{"compound": "Ga8Ge2As8H9Cl8F", "space_group": "P3m1", "method": "HSE06", "theoretical band gap [eV]": 1.24}
{"compound": "BaPb₄Se₅ (barium lead selenide)", "space_group": "I4/m, No. 87", "method": "HSE06", "theoretical band gap [eV]": 1.61}
{"compound": "TlLaTeSe", "space_group": "F4̄3m, No. 216", "method": "HSE06", "theoretical band gap [eV]": 1.88}
{"compound": "KCuO₂ (potassium copper oxide)", "space_group": "Pmmm, No. 47", "method": "HSE06", "theoretical band gap [eV]": 2.54}
{"compound": "Bi₂SnTe₄ (bismuth tin telluride)", "space_group": "R3̄m, No. 166", "method": "HSE06", "remark": "without spin-orbit coupling", "theoretical band gap [eV]": 0.79}
{"compound": "LuS₂ (lutetium sulfide)", "space_group": "C2/m, No. 12", "method": "HSE06", "theoretical band gap [eV]": 2.20}
{"compound": "ZnBeSiTe₄", "space_group": "I4̄, No. 82", "method": "HSE06", "theoretical band gap [eV]": 1.77}
{"compound": "Mg₃B₂O₂", "space_group": "P3̄m1, No. 164", "method": "rev-vdW-DF2", "theoretical band gap [eV]": 0.00}
{"compound": "RhAsSe", "space_group": "P2₁3, No. 198", "method": "r2SCAN+rVV10", "theoretical band gap [eV]": 1.11}
{"compound": "pyrite-type RuS₂", "method": "HSE06", "theoretical band gap [eV]": 1.95, "experimental value": "band gap 1.4 eV (laurite, approximate value)"}
{"compound": "Ir2Si3Te", "space_group": "P21", "method": "HSEsol", "theoretical band gap [eV]": 0.00}
{"compound": "HgHf3Te6", "space_group": "R3m", "method": "r2SCAN+rVV10", "theoretical band gap [eV]": 0.00}
{"compound": "intermetallic LiSrAl₂", "space_group": "Cmcm, No. 63", "method": "r2SCAN+rVV10", "theoretical band gap [eV]": 0.00}
{"compound": "CsLu(SeO₃)I₂", "space_group": "P2₁/m, No. 11", "method": "HSE06", "theoretical band gap [eV]": 4.97}
{"compound": "GeS", "space_group": "R-3m", "method": "HSE06 with spin-orbit coupling", "theoretical band gap [eV]": 0.40, "experimental value": "GeS (orthorhombic distorted rocksalt, Pnma): band gap 1.7 eV"}
{"compound": "K3InSn", "space_group": "Cmc21", "method": "HSE06", "theoretical band gap [eV]": 0.00}
{"compound": "AgCuO₃ (silver copper oxide)", "space_group": "Cc, No. 9", "method": "HSE06", "theoretical band gap [eV]": 1.78}
{"compound": "LiBeSb (lithium beryllium antimonide)", "space_group": "R3m, No. 160", "method": "HSE06", "theoretical band gap [eV]": 1.45}
{"compound": "Rb₂BaHf₄Ge₃O₁₆", "space_group": "Cm, No. 8", "method": "r2SCANh", "theoretical band gap [eV]": 4.82}
{"compound": "Be₂SnSiP₄", "space_group": "I4̄, No. 82", "method": "HSE06", "theoretical band gap [eV]": 1.63}
{"compound": "MgAl₃NOF₁₂", "space_group": "R3m, No. 160", "method": "HSE06", "theoretical band gap [eV]": 3.94}
{"compound": "Sc₄GaO (scandium gallium oxide)", "space_group": "Cmcm, No. 63", "method": "r2SCAN", "theoretical band gap [eV]": 0.00}
{"compound": "Li₂CaSiTe₄", "space_group": "I4̄2m, No. 121", "method": "HSE06", "theoretical band gap [eV]": 1.12}
{"compound": "SrLa₂O₄ (strontium lanthanum oxide)", "space_group": "R3̄m, No. 166", "method": "HSE06", "theoretical band gap [eV]": 3.53}